Computed values

DFT-LDA run on Sc3Cu6Ga5 (C2/m), neutral Sc interstitial, 28-atom cell, from the pure elements (remark: doubtful: it includes the strain energy of another functional's geometry) finished: defect formation enthalpy ΔHf = 0.2 eV
r2SCAN+SOC run on TiRhPdCu (No. 47), Pd_Ti^× defect, 32-atom cell, μi = μi(pure element) (remark: doubtful: it includes the strain energy of another functional's geometry) finished: defect formation enthalpy ΔHf = 2.3 eV
DFT (PBEsol) run on Rh14CuAl (P4/mmm), neutral Rh vacancy (site 2 of 5), 32-atom cell, from the pure elements finished: defect formation enthalpy ΔHf = 2.4 eV
DFT (PBEsol) run on Sc2ZnSnN4 (No. 6), Sn_Sc^× defect (site 2 of 2), 32-atom cell, μi = μi(pure element) finished: defect formation enthalpy ΔHf = 4.2 eV
HSE06 hybrid DFT run on Pt3Ni3Ge4 (No. 38), V_Ge^× defect (next to 4 Ni and 4 Pt), 30-atom cell, μi = μi(pure element) (remark: doubtful: it includes the strain energy of another functional's geometry) finished: defect formation enthalpy ΔHf = 1.9 eV
r2SCAN meta-GGA run on Ta2NbW3 (No. 65), W_Ta^× defect (site 2 of 3), 36-atom cell, μi = μi(pure element) finished: defect formation enthalpy ΔHf = -0.1 eV
r2SCAN meta-GGA run on CsInBr2 (No. 15), V_In^× defect, 32-atom cell, μi = μi(pure element) finished: defect formation enthalpy ΔHf = 0.9 eV
DFT (PBEsol) run on PdAgO2 (No. 10), V_Pd^× defect (4-fold site), 24-atom cell, μi = μi(pure element) finished: defect formation enthalpy ΔHf = 2.2 eV
HSE06 hybrid DFT run on IrCo3Si2 (Pmc21), neutral Si-on-Ir antisite, 24-atom cell, from the pure elements (remark: doubtful: it includes the strain energy of another functional's geometry) finished: defect formation enthalpy ΔHf = 1.8 eV
DFT-LDA run on PbN2S2 (P212121), neutral S-on-Pb antisite, 40-atom cell, from the pure elements (remark: doubtful: it includes the strain energy of another functional's geometry) finished: defect formation enthalpy ΔHf = 1.9 eV
r2SCAN meta-GGA run on Ti3RuCu2 (P4/mmm), neutral Ti vacancy (next to 4 Cu and 4 Ru), 24-atom cell, from the pure elements finished: defect formation enthalpy ΔHf = 2.5 eV
HSE06 hybrid DFT run on GeP, P_Ge^× defect in a sheet, P-rich environment, 48 atoms per supercell (remark: doubtful: it includes the strain energy of another functional's geometry) finished: defect formation enthalpy ΔHf = 1.4 eV
r2SCAN+D4 run on Ga7P2As2Sb3 (No. 8), Ga_As^× defect (site 1 of 2), 42-atom cell, μi = μi(pure element) (remark: doubtful) finished: defect formation enthalpy ΔHf = 1.9 eV
SevenNet-l3i5 (machine-learned potential) run on Hf3ZrNb2N6 (No. 187), Hf_Zr^× defect, 48-atom cell, μi = μi(pure element) finished: defect formation enthalpy ΔHf = -0.2 eV
BEEF-vdW run on Y3NbRu4 (No. 123), V_Y^× defect (14-fold site), 32-atom cell, μi = μi(pure element) (remark: doubtful: it includes the strain energy of another functional's geometry) finished: defect formation enthalpy ΔHf = 4.0 eV
r2SCAN meta-GGA run on Rh3PtGa2 (No. 10), V_Rh^× defect (12-fold site), 24-atom cell, μi = μi(pure element) finished: defect formation enthalpy ΔHf = 1.2 eV